At the HSE06 level, the (110) surface plane of Nb₃In (#123) (7.2 Å film) (remark: doubtful: it includes the strain energy of another functional's geometry) shows a surface energy γ of 2.04 J m⁻². At the BEEF-vdW level, the (100) surface plane of YSc₂N₃ (#59) (4.9 Å film) (remark: doubtful: it includes the strain energy of another functional's geometry) shows a surface energy γ of 2.79 J m⁻². According to WC, the (001) surface plane of L-Mg₂NF (5.0 Å film) (remark: doubtful: it includes the strain energy of another functional's geometry) has a surface energy γ of 0.90 J m⁻². According to r2SCAN, the (110) surface of Y3ScIn4 (P4/mmm) (12.9 Å film) has a surface energy γ of 0.95 J m⁻². According to HSE06, the (100) surface plane of Au₂InSn (#59) (8.5 Å film) (remark: doubtful: it includes the strain energy of another functional's geometry) has a surface energy γ of 0.75 J m⁻². At the HISS level, the (110) surface plane of Ti₃Au₅ (#123) (7.2 Å film) (remark: doubtful: it includes the strain energy of another functional's geometry) shows a surface energy γ of 1.19 J m⁻². At the PET-OMAD-S (machine-learned potential) level, the (11-20) surface of Sr2CaAg3 (P-3m1) (8.0 Å film) shows a surface energy γ of 0.50 J m⁻². At the HSE06 level, the (10-11) surface of Al (R-3m) (12.2 Å film) (remark: doubtful: it includes the strain energy of another functional's geometry) shows a surface energy γ of 0.87 J m⁻². As measured, Al (Fm-3m) has a mean surface energy of 0.98 J/m² (crystal-vapor). According to PET-MAD-S 1.6 (machine-learned potential), the (001) surface plane of TaRhP (#62) (14.3 Å film) has a surface energy γ of 2.21 J m⁻². At the HSE06 level, the (110) surface plane of Au₄Ag₇Sb (#12) (11.2 Å film) (remark: doubtful: it includes the strain energy of another functional's geometry) shows a surface energy γ of 0.85 J m⁻². According to PBEsol+U, the (010) surface of CuNiSbS3 (P212121) (11.1 Å film) (remark: doubtful: it includes the strain energy of another functional's geometry) has a surface energy γ of 0.69 J m⁻². According to HSE06, the (110) surface of Cu2HgGeS2Te2 (Fmm2) (14.5 Å film) (remark: doubtful: it includes the strain energy of another functional's geometry) has a surface energy γ of 0.37 J m⁻². According to MACE-MPA-0 (machine-learned potential), the (100) surface plane of D022 WNi₃ (5.3 Å film) has a surface energy γ of 2.79 J m⁻². According to r2SCAN, the (111) surface of Mg2C (Fm-3m) (12.5 Å film) has a surface energy γ of 0.97 J m⁻². According to TM, the (100) surface plane of Sr₂Ag₂In (#15) (20.5 Å film) (remark: doubtful: it includes the strain energy of another functional's geometry) has a surface energy γ of 0.72 J m⁻². At the PBEsol level, the (11-20) surface of Ba2PI (R-3m) (4.7 Å film) shows a surface energy γ of 0.45 J m⁻². According to LDA, the (112̄0) surface plane of TiTaW (#156) (11.3 Å film) (remark: doubtful: it includes the strain energy of another functional's geometry) has a surface energy γ of 2.72 J m⁻². According to r2SCAN, the (100) surface plane of K2NiF4-type Ba₂ZrO₄ (6.3 Å film) has a surface energy γ of 1.04 J m⁻². According to PET-MAD-S 1.6 (machine-learned potential), the (101) surface plane of BaScAs (#129) (15.9 Å film) has a surface energy γ of 0.85 J m⁻². According to r2SCAN, the (001) surface plane of SrHN (#63) (13.6 Å film) has a surface energy γ of 0.37 J m⁻². At the HSE06 level, the (001) surface plane of ScPtIn₂ (#63) (3.8 Å film) (remark: doubtful: it includes the strain energy of another functional's geometry) shows a surface energy γ of 1.35 J m⁻². According to r2SCAN, the (100) surface plane of zinc tantalate (#44) (5.6 Å film) has a surface energy γ of 0.90 J m⁻². At the HSE06 level, the (112̄0) surface plane of Sc₄PtNi₂Au (#166) (4.6 Å film) (remark: doubtful: it includes the strain energy of another functional's geometry) shows a surface energy γ of 1.23 J m⁻². According to HSE06, the (100) surface plane of CaZrP (#129) (10.3 Å film) (remark: doubtful: it includes the strain energy of another functional's geometry) has a surface energy γ of 1.24 J m⁻².